DFT results

[vdW-DF2] cubic Ni6Zn2C (Fm-3m, #225), (111) surface, t_film = 16.6 Å (remark: doubtful: it includes the strain energy of another functional's geometry): specific surface energy = 1.4 J m⁻²
[DFT (r2SCAN)] monoclinic Ca2NiWO6 (P21/c, #14), (010) surface, t_film = 8.3 Å: specific surface energy = 1.5 J m⁻²
[N12] Mg3Hf3Zr (P63/m), (0001) surface, 7.4 Å film (remark: doubtful: it includes the strain energy of another functional's geometry): specific surface energy = 1.5 J m⁻²
[DFT (LDA)] tetragonal In2AlNAs2 (I-4m2, #119), (100) surface, t_film = 4.0 Å (remark: doubtful: it includes the strain energy of another functional's geometry): specific surface energy = 0.7 J m⁻²
[HSE12s] monoclinic Fe2Pd6Ag (C2/m, #12), (100) surface, t_film = 8.1 Å (remark: doubtful: it includes the strain energy of another functional's geometry): specific surface energy = 1.5 J m⁻²
[PET-OMat-S (machine-learned potential)] orthorhombic ScIn2N3 (Immm, #71), (010) surface, t_film = 4.6 Å: specific surface energy = 0.7 J m⁻²
[DFT (LDA)] trigonal SrGa2Si2 (P-3m1, #164), (11-20) surface, t_film = 6.3 Å (remark: doubtful: it includes the strain energy of another functional's geometry): specific surface energy = 0.9 J m⁻²
[SevenNet-l3i5 (machine-learned potential)] Al2Si2O7 (P21/c), (010) surface, 9.3 Å film: specific surface energy = 1.0 J m⁻²
[DFT (PBEsol)] Mn2Fe3Pt2Ni3 (P4mm), (110) surface, 3.7 Å film (remark: not the ground state): specific surface energy = 2.3 J m⁻²
[hybrid DFT (HSE06)] orthorhombic NiIn2 (Fddd, #70), (010) surface, t_film = 7.0 Å (remark: doubtful: it includes the strain energy of another functional's geometry): specific surface energy = 0.8 J m⁻²
[vdW-DF-C09] tetragonal Ti2Pt2In (P4/mbm, #127), (100) surface, t_film = 3.7 Å (remark: doubtful: it includes the strain energy of another functional's geometry): specific surface energy = 2.2 J m⁻²
[hybrid DFT (HSE06)] monoclinic Ba2V2O7 (C2/m, #12), (110) surface, t_film = 12.3 Å (remark: doubtful: the cells may differ in a second way, such as a distortion that only some of them made, so their differences needn't come from the stated change): specific surface energy = 0.4 J m⁻²